First-principles data

## low-density a-InGaZnO4 (ρ = 5.24 g/cm³), In atom (neighbours O at 2.07, 2.08, 2.09, 2.24 and 2.25 Å; nearest metal Zn at 3.13 Å; 4.28 Å from the defect) at an O vacancy holding one H (charge 0; as H on metal; the missing O was bonded to 2 In and 2 Zn; nearest metals In at 2.0 Å, Zn at 2.2 Å, Zn at 2.2 Å, In at 2.2 Å and Ga at 2.7 Å)
HSE06 on r²SCAN geometries results
remark: not checked against measurements; a learned potential made the glass; it may ionize in a larger cell; this method's Ga and In couplings were 30 to 70% too small in two measured radicals; the isotropic part lacks core polarization; this form is never the stable one in HSE06
isotropic ¹¹⁵In HFCC: 151 MHz
smallest-magnitude eigenvalue of the In-115 hyperfine matrix: 145 MHz
principal ¹¹⁵In hyperfine coupling constant of intermediate magnitude: 146 MHz
strongest principal hyperfine coupling to the indium-115 nucleus: 161 MHz